First-principles data

## H-terminated Si(100)-(2×1), one H per surface dimer atom, reaction Si-H* + MoO2Cl2 → Si-Cl* + MoHO2Cl at a full inhibitor layer of butylphosphonic acid (bound by BuPO3H2 + H* → PC4H10O3* + H2; 5.1 per nm²), 1.18 nm² cell, gas at 10 Pa
transition-state theory on HSE06-D3(BJ)//r2SCAN+rVV10 results
remark: not checked against measurements; a higher saddle may lie on the way; from a constrained structure, not a true saddle; the true top may be higher; with estimated vibrations
log10(k/s⁻¹) from the adsorbed state at 400 °C: -4.4